Q: What does PBE give for the (010) surface of PdAuSn8 (space group C222, #21) (5.9 Å thick film)?
A: The work function is 4.12 eV.

Q: What does PBE give for Zr2RuPtNi2Si4 (space group C222, #21)?
A: The formation energy is -0.83 eV per atom.